## (11-20)-oriented Sc4Pd2NiZn surface (R-3m), 6.9 Å film
optPBE-vdW results
remark: doubtful: it includes the strain energy of another functional's geometry
surface energy σ: 1.3 J/m2

## Ca2La2InSnGe4 (P2/m)
DFT (r2SCAN) results
ΔHf: -0.8 eV per atom

## InSiTe3 (C2/m)
HSE06+D3 results
theoretical electronic band gap: 1.2 eV

## Sb6S4Te5 (C2/m), isolated sheet, 1 layer
MS-B86bl results
valence band maximum below the vacuum level: 5.2 eV

## GaAl4P2As3 (Imm2)
hybrid DFT (HSE06) results
theoretical direct band gap: 2.250 eV

## Tl2CO3 (C2/m), (001) surface, 6.4 Å film
DFT (PBEsol) results
valence band maximum below the vacuum level: 5.4 eV

## Ag2ClBr (Fmm2), (010) surface, 5.9 Å film
hybrid DFT (HSE06) results
theoretical electronic band gap: 3.4 eV

## GeSSe (Pccm)
r2SCAN50 results
theoretical electronic band gap: 4.6 eV